compound, symmetry, case, method, result
AuAsTe4, C2/m, "(010) surface, 8.4 Å film", MGGAC, electronic DOS in a window of about ±0.2 eV centered on the Fermi energy 0.431 states/eV per atom
Sc2SbBi, P6_3/mmc, "Cd_Sc, 1 of 16 replaced", r2SCAN+SOC, ΔE_sub 2.60 eV